β-Si3N4(0001) with 6.0 OH and 6.0 NH per nm², carrying the product of O-H* + Ru(cymene)(chd) → O-Ru(cymene)(chd·H)*, H2 adsorbed, 1.50 nm² cell | HSE06-D3(BJ)//r2SCAN+rVV10 (remark: not checked against measurements; the slab has a lower form) | molecular E_ads, negative for exothermic adsorption -0.11 eV
clean (110) surface of NiAl, bis(ethylcyclopentadienyl)ruthenium adsorbed on a full inhibitor layer of aniline (bound by aniline → C6H6N* + ½ H2; 4.3 per nm²), 0.92 nm² cell | rev-vdW-DF2//r2SCAN+rVV10 (remark: not checked against measurements) | molecular E_ads, negative for exothermic adsorption -0.69 eV
clean cobalt (0001) surface, bis(cyclopentadienyl)cobalt adsorbed on a full inhibitor layer of butanethiol (bound by BuSH → C4H9S* + ½ H2; 6.1 per nm²), 1.47 nm² cell | optB88-vdW//r2SCAN+rVV10 (remark: not checked against measurements; its electronic state is in doubt) | molecular E_ads, negative for exothermic adsorption -0.48 eV
amorphous HfO2 with 6.7 OH per nm², tricarbonyl(cycloheptatriene)molybdenum adsorbed, 1.19 nm² cell | optB88-vdW//r2SCAN+rVV10 (remark: not checked against measurements; one patch of a glass that a learned potential made) | molecular E_ads, negative for exothermic adsorption -1.29 eV
clean (100) surface of TiC, tetrakis(dimethylamido)hafnium adsorbed, 1.21 nm² cell | rev-vdW-DF2//r2SCAN+rVV10 (remark: not checked against measurements) | molecular E_ads, negative for exothermic adsorption -2.31 eV
clean copper (111) surface, H2 adsorbed on a full inhibitor layer of isopropanol (bound by iPrOH → C3H7O* + ½ H2; 3.4 per nm²), 1.48 nm² cell | rev-vdW-DF2//r2SCAN+rVV10 (remark: r2SCAN+rVV10 missed its lab check on layers' densities and losses) | molecular E_ads, negative for exothermic adsorption -0.06 eV
H-terminated Si(110) (one H per top-layer Si atom), Si3H8 adsorbed, 1.25 nm² cell | HSE06-D3(BJ)//r2SCAN+rVV10 (remark: not checked against measurements) | molecular E_ads, negative for exothermic adsorption -0.50 eV
amorphous MoO3 with 4.1 OH per nm² (a model of molybdenum's native oxide), bis(ethylcyclopentadienyl)ruthenium adsorbed on a full inhibitor layer of butanethiol (bound by BuSH + OH* → C4H9S* + H2O; 4.1 per nm²), 1.46 nm² cell | optB88-vdW//r2SCAN+rVV10 (remark: not checked against measurements; one patch of a glass that a learned potential made) | molecular E_ads, negative for exothermic adsorption -1.21 eV
bare Ru(10-10), MoO2Cl2 adsorbed on a full inhibitor layer of (dimethylamino)trimethylsilane (bound by SiMe3(NMe2) → SiC5H14N* + ½ H2; 2.2 per nm²), less one molecule per cell,, 0.92 nm² cell | rev-vdW-DF2//r2SCAN+rVV10 (remark: not checked against measurements; its electronic state is in doubt; r2SCAN+rVV10's magnetism here may be an artefact) | molecular E_ads, negative for exothermic adsorption -3.65 eV
disordered RuO2 layer on Ru(0001), with 3.8 OH per nm² (a model of ruthenium's native oxide), H2O adsorbed on a full inhibitor layer of acetic acid (bound by AcOH + OH* → C2H3O2* + H2O; 3.8 per nm²), 1.57 nm² cell | RPBE//r2SCAN+rVV10 (remark: r2SCAN+rVV10 missed its lab check on layers' densities and losses; its electronic state is in doubt; one patch of a glass that a learned potential made) | molecular E_ads, negative for exothermic adsorption -0.32 eV
clean (100) surface of TiN, Mo(CO)6 adsorbed on a full inhibitor layer of 1-octanethiol (bound by OctSH → C8H17S* + ½ H2; 5.6 per nm²), less one molecule per cell,, 1.78 nm² cell | rev-vdW-DF2//r2SCAN+rVV10 (remark: not checked against measurements; its electronic state is in doubt; the reference layer relaxed to a lower form) | molecular E_ads, negative for exothermic adsorption -0.44 eV
methyl-terminated amorphous SiO2 with residual OH (2.8 Si-CH3 and 1.4 OH per nm²), a model of SiOCH, bis(1-dimethylamino-2-propoxo)copper adsorbed on a full inhibitor layer of (dimethylamino)trimethylsilane (bound by SiMe3(NMe2) + H* → SiC3H9* + C2H7N; 0.7 per nm²), 1.45 nm² cell | optB88-vdW//r2SCAN+rVV10 (remark: not checked against measurements; one patch of a glass that a learned potential made; the slab may have a lower form) | molecular E_ads, negative for exothermic adsorption -1.21 eV
clean tungsten (110) surface, H2O adsorbed on a full inhibitor layer of octylphosphonic acid (bound by OctPO3H2 → PC8H18O3* + ½ H2; 5.4 per nm²), 1.48 nm² cell | optB88-vdW//r2SCAN+rVV10 (remark: r2SCAN+rVV10 missed its lab check on layers' densities and losses) | molecular E_ads, negative for exothermic adsorption -0.44 eV
clean TiSi2(001) with the C54 structure, MoCl5 adsorbed on a full inhibitor layer of 3-hexyne (bound by hexyne → C6H9* + H*; 2.6 per nm²), less one molecule per cell,, 1.57 nm² cell | rev-vdW-DF2//r2SCAN+rVV10 (remark: not checked against measurements; the slab has a lower form) | molecular E_ads, negative for exothermic adsorption -5.78 eV
amorphous WO3 with 4.1 OH per nm² (a model of tungsten's native oxide), HfCl4 adsorbed on a full inhibitor layer of butylphosphonic acid (bound by BuPO3H2 + OH* → PC4H10O3* + H2O; 1.4 per nm²), 1.46 nm² cell | optB88-vdW//r2SCAN+rVV10 (remark: not checked against measurements; one patch of a glass that a learned potential made; the adsorbed precursor has a lower state, perhaps behind a barrier) | molecular E_ads, negative for exothermic adsorption -1.23 eV
bare WC(0001) with W termination, MoO2Cl2 adsorbed on a full inhibitor layer of (dimethylamino)trimethylsilane (bound by SiMe3(NMe2) → SiC4H12N* + CH3*; 1.1 per nm²), 0.88 nm² cell | optB88-vdW//r2SCAN+rVV10 (remark: not checked against measurements) | molecular E_ads, negative for exothermic adsorption -3.66 eV
bare Ir(111), bis(ethylcyclopentadienyl)ruthenium adsorbed on a full inhibitor layer of (dimethylamino)trimethylsilane (bound by SiMe3(NMe2) → SiC5H14N* + ½ H2; 1.9 per nm²), 1.59 nm² cell | r2SCAN+rVV10 (remark: not checked against measurements) | molecular E_ads, negative for exothermic adsorption -0.89 eV
clean molybdenum (110) surface, MoCl5 adsorbed on a full inhibitor layer of octylphosphonic acid (bound by OctPO3H2 → PC8H18O3* + ½ H2; 5.9 per nm²), 1.54 nm² cell | r2SCAN+rVV10 (remark: not checked against measurements; the adsorbed precursor is ionized, so this holds only at about one per cell) | molecular E_ads, negative for exothermic adsorption -1.26 eV
Cu2O(100) with 5.6 bridging OH per nm² (a model of copper's native oxide), H2O adsorbed on a full inhibitor layer of ethanol (bound by EtOH + OH* → C2H5O* + H2O; 5.6 per nm²), 1.43 nm² cell | r2SCAN+rVV10 (remark: this method missed its lab check on layers' densities and losses) | molecular E_ads, negative for exothermic adsorption -0.21 eV
clean platinum (111) surface, H2 adsorbed on a full inhibitor layer of pyridine (bound by pyridine → C5H4N* + ½ H2; 4.2 per nm²), 1.67 nm² cell | rev-vdW-DF2//r2SCAN+rVV10 (remark: r2SCAN+rVV10 missed its lab check on layers' densities and losses) | molecular E_ads, negative for exothermic adsorption -0.04 eV
2×1 reconstruction of the Si0.5Ge0.5 (100) surface terminated with one chlorine per dimerized atom, SiH3Cl adsorbed, 1.22 nm² cell | HSE06-D3(BJ)//r2SCAN+rVV10 (remark: not checked against measurements; one random arrangement of the alloy) | molecular E_ads, negative for exothermic adsorption -0.26 eV
bare cubic TaN(100), distorted, tetrakis(dimethylamido)hafnium adsorbed on a full inhibitor layer of aniline (bound by aniline → C6H6N* + ½ H2; 3.9 per nm²), 1.54 nm² cell | optB88-vdW//r2SCAN+rVV10 (remark: not checked against measurements; its electronic state is in doubt; the ideal slab's distortion is peculiar to this cell) | molecular E_ads, negative for exothermic adsorption -0.97 eV